{"compound": "(101) surface of α-cristobalite SiO2 with 4.9 Q³ silanols per nm²", "system": "reaction O-InEt2* + H2O → O-InEt(OH)* + C2H6 (co-reactant's ligand exchange; following O-H* + InEt3 → O-InEt2* + C2H6; the grafted In is bonded to one O and one OH of the surface), 1.63 nm² surface cell", "method": "HSE06-D3(BJ)//r2SCAN+rVV10 with a ωB97M-V cluster correction", "remark": "r2SCAN+rVV10 missed its lab check on barriers", "activation energy Ea measured from the adsorbed state [eV]": 1.30, "transition state energy ETS referenced to the non-interacting reactants [eV]": 0.54, "E(TS) − E(adsorbed products) [eV]": 1.16}
{"compound": "H-covered Ge(111)", "system": "reaction GeCl2(g) + H* → GeHCl2* (insertion in a surface bond) at a surface Ge atom, 1.25 nm² cell", "method": "HSE06-D3(BJ)//r2SCAN+rVV10 with a ωB97M-V cluster correction", "remark": "not checked against measurements", "Ea from the adsorbed state [eV]": 1.16, "relative energy of the transition state (zero = separated reactants) [eV]": 0.67, "Ea,rev [eV]": 1.78, "overall reaction barrier, maximum energy rise from any state to a subsequent state [eV]": 1.16}